ordered HfS₁.₅Se₀.₅ [Cm], two-dimensional (2D) nanosheet, 2 layers by r²SCAN+D3(BJ) => electron affinity χ 5.11 eV